Formula, Symmetry, Functional, Remark, E_form [eV/atom]
Ta5WCo4, P4/mmm, MACE-MPA-0 (machine-learned potential), -, -0.11
Sn6S5, C2/m, TM, doubtful: it includes the strain energy of another functional's geometry, -0.41
GaB2N2P, P3m1, HSE06, doubtful: it includes the strain energy of another functional's geometry, -0.36
Cs3Cl2Br, P-6m2, LDA, doubtful: it includes the strain energy of another functional's geometry, -2.08
Ti2MnSe3S3, Cm, PBEsol, doubtful: it includes the strain energy of another functional's geometry, -0.99
In4Bi2SeS, I-4m2, rev-vdW-DF2, doubtful: it includes the strain energy of another functional's geometry, -0.23
AlAsSSe3, P1, PBEsol+D3(BJ), doubtful: it includes the strain energy of another functional's geometry, -0.24
Hf3Zr3PdSb2, P-62m, mBEEF, -, -0.69